[r²SCAN+rVV10] AsNdOPt (space group P4/nmm, no. 129): volume = 17.8 Å3/atom